When Mo(CO)₆ on clean NiSi(010) (Pnma setting, b the shortest axis) (adsorbed without dissociation, 0.89/nm²) is calculated with r²SCAN+rVV10 (remark: the thin slab distorts; the surface is metastable, as it has a lower form; at best metastable, as a reacted form is lower in r2SCAN+rVV10; a bond of the surface opens), the shortest bond from adsorbate Mo to surface Ni is 2.80 Å, the shortest bond from adsorbate C to surface Ni is 1.84 Å, the shortest bond from adsorbate C to surface Si is 1.83 Å, the shortest bond from adsorbate O to surface Si is 1.71 Å, the largest change in Mo-C bond length on adsorption is 0.227 Å and the largest change in C-O bond length on adsorption is 0.214 Å.